Q: What does HSE06 give for As on Ge's site in rutile GeO2 (P42/mnm) (charge 0, spin 1/2, about D2h symmetry, nucleus: Ge with 6 O at 1.87 to 1.92 Å, 2.9 Å from the atom with the most spin, mean of 2 alike) (remark: this charge is never the stable one; the sign means little, as η is near 1)?
A: The ⁷³Ge NQCC (eQV_zz/h) is 17.7 MHz and the asymmetry parameter η is 1.